Calculated properties

BiFeMg2O6 (No. 146) | r²SCAN + SOC | magnetocrystalline anisotropy energy per unit volume 0.0017 MJ/m³ | magneto-crystalline anisotropy energy E_MCA 0.0012 meV per magnetic atom
CrMoO7V (No. 2), T = 600 K | r²SCAN+U | upper cut-off frequency enclosing 50% of the integrated spectral thermal conductivity κ(ω) 78 cm-1
Bi2Mg4O9 (P-3c1), interstitial O, in equilibrium with the phases into which the crystal would decompose | r²SCAN with HSE06 band edges | defect formation energy ΔHD,q (q = +2, EF = EV) 0.00 eV | defect formation energy ΔHD,q (q = +1, EF = EV) 0.68 eV
FeSb2Sc6 (No. 189) | r²SCAN + SOC | magnetocrystalline anisotropy energy per unit volume -0.13 MJ/m³ | magneto-crystalline anisotropy energy E_MCA -0.16 meV per magnetic atom
PdAu2Zn8 (Imm2), 197Au Mössbauer spectrum | r²SCAN | quadrupolar splitting for Au 1.45 mm/s | electric field gradient (EFG) Vzz at gold nuclei 11.9 ×10²¹ V/m² | EFG asymmetry (Au) 0.98
chalcopyrite AgInTe2, cell and ions relaxed in r2SCAN+rVV10 | G₀W₀@PBE | calculated E_gap 0.8 eV [experiment: band gap = 1.0 eV]
AgAuO2 (No. 14), point defect Ag_{i}, assuming phase equilibrium with the bulk decomposition products | r²SCAN with HSE06 band edges | defect formation energy ΔHD,q (q = +1, EF = EV) -0.03 eV
Nb on AlSb(001) | r²SCAN | interface energy 0.60 J m-2
Ge3O12Sb4 (No. 220), T = 600 K | r²SCAN | upper cut-off frequency enclosing 90% of the integrated spectral thermal conductivity κ(ω) 102 cm-1
Rb3MnIn3Br8 (R-3m) | r²SCAN + SOC | magnetocrystalline anisotropy energy per unit volume -0.0018 MJ/m³
AuAlS2 (Pccm) | r²SCAN+rVV10 | electric field gradient (EFG) Vzz at gold nuclei -44.2 ×10²¹ V/m² | EFG asymmetry (Au) 0.36 | size of the Au NMR quadrupolar coupling CQ 585 MHz | highest ν_NQR(Au) 299 MHz
CuInS4Si (No. 82) | GW (G₀W₀@r²SCAN) | calculated Eg (direct) 2.87 eV | quasiparticle weight at the valence band maximum 0.71 | QP renormalization factor Z_CBM 0.79 | calculated E_gap with SO coupling 2.83 eV | calculated lowest direct energy gap with spin–orbit effects 2.84 eV
MnGeOSe (P4/nmm) | r²SCAN + SOC | magnetocrystalline anisotropy energy per unit volume 0.16 MJ/m³ | magneto-crystalline anisotropy energy E_MCA 0.084 meV per magnetic atom
Mo3Sb7 (No. 229) | OFR2 | E_f 0.0 eV per atom
Lu2O6W (No. 19), point defect Lu_{i} | r²SCAN with HSE06 band edges (remark: further charges may be stable) | (3+/2+) thermodynamic transition level below the conduction band edge 1.16 eV | (2+/+) thermodynamic transition level below the conduction band edge 0.82 eV
Au3Cu2Zn3 (No. 189) | r²SCAN | electric field gradient (EFG) Vzz at gold nuclei 18.7 ×10²¹ V/m² | EFG asymmetry (Au) 0.58
AuF5 (No. 15), Au-197 Moessbauer spectrometry | r²SCAN+rVV10 | quadrupolar splitting for Au 1.34 mm/s | electric field gradient (EFG) Vzz at gold nuclei 12.6 ×10²¹ V/m² | EFG asymmetry (Au) 0.18
Cl5CsHgPb (No. 15) | r²SCAN+rVV10 | electric field gradient (EFG) Vzz at mercury nuclei -11.9 ×10²¹ V/m² | EFG asymmetry (Hg) 0.67 | size of the Hg NMR quadrupolar coupling CQ 111 MHz | highest ν_NQR(Hg) 59.7 MHz
C42H24N4 (No. 2) | r²SCAN+rVV10 shifted to the HSE06 gap | optical constant n at 589 nm 1.95
Ba3O6W (No. 2), p-type carriers | r²SCAN + SOC | peak relaxation-time-normalized power factor at 600 K 12 ×10¹⁰ W/(m K² s) | peak relaxation-time-normalized power factor at 900 K 13 ×10¹⁰ W/(m K² s)
Co2MoRu (No. 25) | r²SCAN + SOC | magnetocrystalline anisotropy energy per unit volume 0.18 MJ/m³ | magneto-crystalline anisotropy energy E_MCA 0.028 meV per magnetic atom
wadeite (K2O9Si3Zr), vanadium substitutional on Zr, at the allowed chemical potentials that minimize its formation energy | r²SCAN with HSE06 band edges | defect formation energy ΔHD,q (q = +1, EF = EV) -2.20 eV | defect formation energy ΔHD,q (q = 0, EF = EV) 0.28 eV | defect formation energy ΔHD,q (q = -1, EF = EV) 4.21 eV | defect formation energy ΔHD,q (q = -2, EF = EV) 10.27 eV
Cl6HgSr (No. 2) | r²SCAN+rVV10 shifted to the HSE06 gap | Abbe coefficient 9.5
Dy2Zn(SO4)2(TeO3)2 (P-1), at 300 K | r²SCAN | lattice thermal conductivity κL 2.0 W/(m·K) | lattice contribution to thermal conductivity in the isotopically pure limit 2.1 W/(m·K) | lattice thermal conductivity at a grain size of 100 nm 1.7 W/(m·K) | phonon thermal diffusivity 0.94 mm²/s | heat-capacity-weighted phonon–phonon linewidth in per cent of frequency 2.5